According to DFT-PBE, a neutral O interstitial in SnSiO4 (P21) (24-atom cell) has a largest shift of a host atom of 0.873 Å.

At the DFT (r2SCAN) level, neutral N_i in Zr3Si3N8 (No. 146) (cell size N_atoms = 28) shows a largest shift of a host atom of 0.277 Å.

According to DFT-PBE, a neutral O interstitial in CuO (P42/mmc) (32-atom cell) has a largest shift of a host atom of 0.695 Å.

At the DFT (r2SCAN) level, a neutral S interstitial in Cd5S4Se (R3m) (30-atom cell) shows a largest shift of a host atom of 1.432 Å.

According to DFT-PBEsol, neutral O_i in WGeSi (No. 129) (cell size N_atoms = 24) has a largest shift of a host atom of 0.215 Å.

According to DFT-PBEsol, neutral O_i in m-ZrO2 (cell size N_atoms = 24) has a largest shift of a host atom of 0.685 Å.

According to DFT (LDA), a neutral F interstitial in bct C (I4/mmm) (32-atom cell) has a largest shift of a host atom of 0.461 Å.

According to DFT (r2SCAN), a neutral In interstitial in In4N3P (P-43m) (32-atom cell) has a largest shift of a host atom of 2.143 Å.

According to DFT (LDA), neutral H_i in HfGeO4 (No. 65) (cell size N_atoms = 24) has a largest shift of a host atom of 0.249 Å.

According to rev-vdW-DF2, a neutral Br interstitial in FeBr3 (R-3) (32-atom cell) has a largest shift of a host atom of 1.267 Å.

According to DFT-PBE, neutral N_i in Hf2Zr3N5 (No. 12) (cell size N_atoms = 30) has a largest shift of a host atom of 0.315 Å.

At the PBE+D3(BJ) level, neutral H_i in PtSSe (No. 164) (cell size N_atoms = 24) shows a largest shift of a host atom of 0.458 Å.

According to DFT-PBE, neutral N_i in Pt3Fe (No. 123) (cell size N_atoms = 32) has a largest shift of a host atom of 0.128 Å.

At the rev-vdW-DF2 level, neutral Pd_i in Ta2PdS6 (No. 12) (cell size N_atoms = 27) shows a largest shift of a host atom of 0.088 Å.

At the DFT-PBEsol level, neutral H_i in NiAl7 (No. 12) (cell size N_atoms = 32) shows a largest shift of a host atom of 0.311 Å.

According to DFT-PBEsol, neutral Sb_i in Ga2AlBSb4 (No. 160) (cell size N_atoms = 32) has a largest shift of a host atom of 1.107 Å.

At the DFT (r2SCAN) level, neutral As_i in RbZn4As3 (No. 123) (cell size N_atoms = 32) shows a largest shift of a host atom of 1.102 Å.

At the PBE+D3(BJ) level, a neutral Li interstitial in 1T-HfS2 (P-3m1) (under -1% of biaxial strain in the (0001) plane, 27-atom cell) shows a largest shift of a host atom of 0.198 Å.

At the DFT-PBE level, neutral Sn_i in TaSi3C3Sn (No. 25) (cell size N_atoms = 32) shows a largest shift of a host atom of 2.324 Å.

According to DFT-PBEsol, neutral Li_i in In2NP (No. 156) (cell size N_atoms = 36) has a largest shift of a host atom of 0.199 Å.

At the DFT (r2SCAN) level, neutral H_i in Bi2Ru2O7 (No. 141) (cell size N_atoms = 44) shows a largest shift of a host atom of 0.288 Å.

According to DFT-PBEsol, neutral Ti_i in ZrTiInC (No. 187) (cell size N_atoms = 32) has a largest shift of a host atom of 1.917 Å.

At the DFT-PBEsol level, neutral O_i in MgZnO2 (No. 156) (cell size N_atoms = 36) shows a largest shift of a host atom of 0.804 Å.

According to DFT (r2SCAN), neutral B_i in Ta2VB6 (No. 166) (cell size N_atoms = 36) has a largest shift of a host atom of 0.759 Å.